DFT results

Calculations on VCr4Al (space group F-43m) with r²SCAN yield an electrons per atom (filled shells, V 3d) of 3.9, a band centre from the Fermi level (filled shells, V 3d) of -1.50 eV, an electrons per atom (filled shells, Cr 3d) of 5.2, a band centre from the Fermi level (filled shells, Cr 3d) of -2.11 eV, an electrons per atom (filled shells, Al 3p) of 2.4 and a band centre from the Fermi level (filled shells, Al 3p) of -3.36 eV.

With r²SCAN, we obtain for La2RhPt3Sn4 (space group P-4m2) an electrons per atom (filled shells, La 5d) of 2.0, a band centre from the Fermi level (filled shells, La 5d) of -2.47 eV, an electrons per atom (filled shells, La 4f) of 0.2, a band centre from the Fermi level (filled shells, La 4f) of -1.87 eV, an electrons per atom (filled shells, Rh 4d) of 8.5 and a band centre from the Fermi level (filled shells, Rh 4d) of -2.25 eV.

With r²SCAN, we obtain for La2NiAl10 (space group I4/mmm) an electrons per atom (filled shells, La 5d) of 2.3, a band centre from the Fermi level (filled shells, La 5d) of -2.70 eV, an electrons per atom (filled shells, La 4f) of 0.2, a band centre from the Fermi level (filled shells, La 4f) of -1.50 eV, an electrons per atom (filled shells, Ni 3d) of 8.9 and a band centre from the Fermi level (filled shells, Ni 3d) of -2.58 eV.

With r²SCAN+rVV10, we obtain for Tl4InCl5 (space group I4) an electrons per atom (filled shells, Tl 6s) of 1.9, a band centre from the valence band top (filled shells, Tl 6s) of -3.76 eV, an electrons per atom (filled shells, Tl 6p) of 0.8, an electrons per atom (filled shells, In 5s) of 1.7, a band centre from the valence band top (filled shells, In 5s) of -2.21 eV and an electrons per atom (filled shells, In 5p) of 1.0.

Calculations on Y4RuIr (space group C2/c) with r²SCAN yield an electrons per atom (filled shells, Y 4d) of 2.0, a band centre from the Fermi level (filled shells, Y 4d) of -2.08 eV, an electrons per atom (filled shells, Ru 4d) of 7.6, a band centre from the Fermi level (filled shells, Ru 4d) of -2.08 eV, an electrons per atom (filled shells, Ir 5d) of 8.1 and a band centre from the Fermi level (filled shells, Ir 5d) of -2.74 eV.

With r²SCAN+rVV10, we obtain for Rb3Na3CaBr8 (space group R-3m) an electrons per atom (filled shells, Rb 4p) of 6.0, a band centre from the valence band top (filled shells, Rb 4p) of -8.97 eV, an electrons per atom (filled shells, Br 4p) of 5.8 and a band centre from the valence band top (filled shells, Br 4p) of -0.73 eV.

Calculations on Sr2CaSe3 (space group Immm) with r²SCAN+rVV10 yield an electrons per atom (filled shells, Se 4p) of 5.5 and a band centre from the valence band top (filled shells, Se 4p) of -1.30 eV.

Calculations on TbAu2Si2 (space group I4/mmm) with r²SCAN yield an electrons per atom (filled shells, Tb 5d) of 2.3, a band centre from the Fermi level (filled shells, Tb 5d) of -3.08 eV, an electrons per atom (filled shells, Au 5d) of 9.6, a band centre from the Fermi level (filled shells, Au 5d) of -5.91 eV, an electrons per atom (filled shells, Si 3p) of 3.1 and a band centre from the Fermi level (filled shells, Si 3p) of -4.39 eV.

Calculations on La5NiAg4 (space group P4/mmm) with r²SCAN yield an electrons per atom (filled shells, Ag 4d) of 9.7 and a band centre from the Fermi level (filled shells, Ag 4d) of -5.09 eV.

With r²SCAN, we obtain for Sr2Rh3ZnGa4 (space group P-4m2) an electrons per atom (filled shells, Ga 4p) of 2.3 and a band centre from the Fermi level (filled shells, Ga 4p) of -2.75 eV.

Calculations on C17H16BrNO3S (space group P-1) with r²SCAN+rVV10 yield an electrons per atom (filled shells, N 2p) of 3.5, a band centre from the valence band top (filled shells, N 2p) of -5.47 eV, an electrons per atom (filled shells, S 3p) of 1.5, a band centre from the valence band top (filled shells, S 3p) of -7.73 eV, an electrons per atom (filled shells, Br 4p) of 5.0 and a band centre from the valence band top (filled shells, Br 4p) of -2.65 eV.

With r²SCAN, we obtain for YRhGe3 (space group I4mm) an electrons per atom (filled shells, Ge 4p) of 2.7 and a band centre from the Fermi level (filled shells, Ge 4p) of -3.93 eV.

With r²SCAN, we obtain for Ba3CdRuO6 (space group R-3c) an electrons per atom (filled shells, Ba 5p) of 5.9, a band centre from the valence band top (filled shells, Ba 5p) of -12.39 eV, an electrons per atom (filled shells, Cd 4d) of 9.9, a band centre from the valence band top (filled shells, Cd 4d) of -8.38 eV, an electrons per atom (filled shells, Ru 4d) of 5.9 and a band centre from the valence band top (filled shells, Ru 4d) of -3.62 eV.

Calculations on BiSbAs (space group Cm) with r²SCAN+rVV10 yield an electrons per atom (filled shells, Sb 5p) of 3.2, a band centre from the Fermi level (filled shells, Sb 5p) of -3.42 eV, an electrons per atom (filled shells, As 4s) of 1.8, a band centre from the Fermi level (filled shells, As 4s) of -10.86 eV, an electrons per atom (filled shells, As 4p) of 3.5 and a band centre from the Fermi level (filled shells, As 4p) of -3.06 eV.

Calculations on CaNiRuAs2 (space group I-4m2) with r²SCAN yield an electrons per atom (filled shells, Ni 3d) of 8.9, a band centre from the Fermi level (filled shells, Ni 3d) of -2.43 eV, an electrons per atom (filled shells, Ru 4d) of 7.4, a band centre from the Fermi level (filled shells, Ru 4d) of -3.03 eV, an electrons per atom (filled shells, As 4s) of 1.7 and a band centre from the Fermi level (filled shells, As 4s) of -12.12 eV.

Calculations on Na8CmSi6O18 (space group R-3m) with r²SCAN yield an electrons per atom (filled shells, Cm 6d) of 1.4, a band centre from the valence band top (filled shells, Cm 6d) of -3.47 eV, an electrons per atom (filled shells, Cm 5f) of 6.8, a band centre from the valence band top (filled shells, Cm 5f) of -1.57 eV, an electrons per atom (filled shells, Si 3p) of 0.9 and a band centre from the valence band top (filled shells, Si 3p) of -4.51 eV.

With r²SCAN, we obtain for Zn2Ge2AsP3 (space group C2) an electrons per atom (filled shells, Zn 3d) of 10, a band centre from the valence band top (filled shells, Zn 3d) of -7.00 eV, an electrons per atom (filled shells, Ge 4s) of 1.3, a band centre from the valence band top (filled shells, Ge 4s) of -9.94 eV, an electrons per atom (filled shells, Ge 4p) of 2.4 and an electrons per atom (filled shells, As 4s) of 1.7.

Calculations on C12H7LaN2O7 (space group Cc) with r²SCAN+rVV10 yield an electrons per atom (filled shells, La 5d) of 1.1, a band centre from the valence band top (filled shells, La 5d) of -4.04 eV, an electrons per atom (filled shells, La 4f) of 0.2, a band centre from the valence band top (filled shells, La 4f) of -2.78 eV, an electrons per atom (filled shells, C 2p) of 2.4 and a band centre from the valence band top (filled shells, C 2p) of -5.41 eV.

Calculations on CaGe3 (space group R-3m) with r²SCAN yield an electrons per atom (filled shells, Ge 4s) of 1.6, a band centre from the Fermi level (filled shells, Ge 4s) of -7.92 eV, an electrons per atom (filled shells, Ge 4p) of 2.8 and a band centre from the Fermi level (filled shells, Ge 4p) of -3.35 eV.

With r²SCAN, we obtain for Li5PaS5 (space group C2/m) an electrons per atom (filled shells, Pa 6d) of 2.9, an electrons per atom (filled shells, Pa 5f) of 1.7, a band centre from the valence band top (filled shells, Pa 5f) of -1.15 eV, an electrons per atom (filled shells, S 3p) of 4.9 and a band centre from the valence band top (filled shells, S 3p) of -1.64 eV.

With r²SCAN+rVV10, we obtain for PtRu2(NH3)10Cl10 (space group C2/m) an electrons per atom (filled shells, H 1s) of 0.5, a band centre from the valence band top (filled shells, H 1s) of -7.92 eV, an electrons per atom (filled shells, Cl 3p) of 5.5 and a band centre from the valence band top (filled shells, Cl 3p) of -3.05 eV.

Calculations on InGeF5 (space group C2/m) with r²SCAN+rVV10 yield an electrons per atom (filled shells, Ge 4p) of 0.7, a band centre from the valence band top (filled shells, Ge 4p) of -4.46 eV, an electrons per atom (filled shells, F 2p) of 5.6 and a band centre from the valence band top (filled shells, F 2p) of -3.64 eV.

With r²SCAN+rVV10, we obtain for Cs2S (caesium sulfide) (space group P63/mmc) an electrons per atom (filled shells, Cs 5p) of 5.9, a band centre from the valence band top (filled shells, Cs 5p) of -8.74 eV, an electrons per atom (filled shells, S 3p) of 5.4 and a band centre from the valence band top (filled shells, S 3p) of -0.53 eV.

Calculations on SnP2O6 (tin(II) metaphosphate) (space group P21/c) with r²SCAN+rVV10 yield an electrons per atom (filled shells, Sn 5s) of 1.7, a band centre from the valence band top (filled shells, Sn 5s) of -2.79 eV, an electrons per atom (filled shells, Sn 5p) of 1.0, a band centre from the valence band top (filled shells, Sn 5p) of -3.62 eV, an electrons per atom (filled shells, P 3p) of 1.1 and a band centre from the valence band top (filled shells, P 3p) of -6.73 eV.

Calculations on CaLa2H8 (space group Immm) with r²SCAN yield an electrons per atom (filled shells, La 5d) of 2.0, a band centre from the valence band top (filled shells, La 5d) of -2.85 eV, an electrons per atom (filled shells, La 4f) of 0.2, a band centre from the valence band top (filled shells, La 4f) of -1.73 eV, an electrons per atom (filled shells, H 1s) of 1.2 and a band centre from the valence band top (filled shells, H 1s) of -2.68 eV.

Calculations on Zr2Co2Si (space group Cmmm) with r²SCAN yield an electrons per atom (filled shells, Zr 4d) of 3.1, a band centre from the Fermi level (filled shells, Zr 4d) of -2.36 eV, an electrons per atom (filled shells, Co 3d) of 7.9, a band centre from the Fermi level (filled shells, Co 3d) of -2.16 eV, an electrons per atom (filled shells, Si 3p) of 3.0 and a band centre from the Fermi level (filled shells, Si 3p) of -3.22 eV.

Calculations on CrPt9Sb2 (space group P4/mmm) with r²SCAN yield an electrons per atom (filled shells, Sb 5p) of 3.0 and a band centre from the Fermi level (filled shells, Sb 5p) of -5.99 eV.

With r²SCAN, we obtain for UAuGe (space group P63/mmc) an electrons per atom (filled shells, Ge 4s) of 1.4, a band centre from the Fermi level (filled shells, Ge 4s) of -8.78 eV, an electrons per atom (filled shells, Ge 4p) of 3.0 and a band centre from the Fermi level (filled shells, Ge 4p) of -2.76 eV.

Calculations on Mg16IrAl12 (space group Cm) with r²SCAN yield an electrons per atom (filled shells, Ir 5d) of 8.5, a band centre from the Fermi level (filled shells, Ir 5d) of -2.77 eV, an electrons per atom (filled shells, Al 3p) of 3.0 and a band centre from the Fermi level (filled shells, Al 3p) of -3.28 eV.

Calculations on LiIn2TiCl6 (space group P-1) with r²SCAN+U yield an electrons per atom (filled shells, In 5s) of 2.0, a band centre from the valence band top (filled shells, In 5s) of -2.28 eV, an electrons per atom (filled shells, In 5p) of 0.7, an electrons per atom (filled shells, Ti 3d) of 2.4, a band centre from the valence band top (filled shells, Ti 3d) of -2.67 eV and an electrons per atom (filled shells, Cl 3p) of 5.5.

With r²SCAN, we obtain for Ba3AlSn3 (space group C2/m) an electrons per atom (filled shells, Sn 5p) of 3.5 and a band centre from the Fermi level (filled shells, Sn 5p) of -1.90 eV.

With r²SCAN, we obtain for NbRuPd2 (space group P4/mmm) an electrons per atom (filled shells, Nb 4d) of 4.0, a band centre from the Fermi level (filled shells, Nb 4d) of -3.09 eV, an electrons per atom (filled shells, Ru 4d) of 7.3, a band centre from the Fermi level (filled shells, Ru 4d) of -2.34 eV, an electrons per atom (filled shells, Pd 4d) of 9.1 and a band centre from the Fermi level (filled shells, Pd 4d) of -3.64 eV.